{"compound": "ZrW2N3", "space_group": "Immm", "method": "DFT (r2SCAN)", "electronic DOS in a window of about ±0.2 eV centered on the Fermi energy [states/eV per atom]": 0.444}